Calculated properties

EuLaH$_5$ in No. 109 was studied in r2SCAN, where its interband ε2 (0.5 eV) equals 8.8, its interband ε2 (0.75 eV) equals 4.7, its interband ε2 (1 eV) equals 4.1, its interband ε2 (1.25 eV) equals 2.0, its interband ε2 (1.5 eV) equals 1.2 and its interband ε2 (2 eV) equals 2.2. Within r2SCAN, dinickel boride (Ni$_2$B) in No. 12 is found to have an interband ε2 (0.5 eV) of 64, an interband ε2 (0.75 eV) of 49, an interband ε2 (1 eV) of 40, an interband ε2 (1.25 eV) of 35, an interband ε2 (1.5 eV) of 28 and an interband ε2 (2 eV) of 20.